Calculated properties

Task: estimate the r²SCAN result for Sc₂Al₃SiGe (Cm).
Answer: mean bond length at the Ge site for 9-fold coordination 2.727 Å and mean bond length at the Si site for 9-fold coordination 2.707 Å

Task: estimate the r²SCAN result for ordered NbPdSi₀.₅Ge₀.₅ (Pmn2₁).
Answer: mean bond length at the Ge site for 9-fold coordination 2.637 Å